DFT results

Within RPBE, F segregated to the Σ3(110) twist grain boundary of bcc Mo (area per solute atom of 0.84 nm²) (remark: only its sign in r2SCAN was checked against measurements) is found to have a Rice-Wang embrittlement energy per solute atom, signed negative for embrittlers and positive for cohesion enhancers, solute at its lowest-energy site on either fracture surface of -4.57 eV.